At the HSE06-D3(BJ)//r2SCAN+rVV10 level, the reaction Al* + 3 F* + SiBr4(g) → Al vacancy + AlF2Br(g) + SiFBr3(g) at a top Al atom (originally bonded to 5 F) on non-crystalline AlF3 (in-plane supercell area: 1.39 nm2) (remark: r2SCAN+rVV10 missed its lab check on which materials etch; one site of one small amorphous model) shows an overall reaction energy per atom removed of 3.66 eV.